Simulation summary

r²SCAN+rVV10 gives triclinic FeScGeSe<sub>5</sub> (#2) a ΔH<sub>f</sub> of -0.75 eV/atom.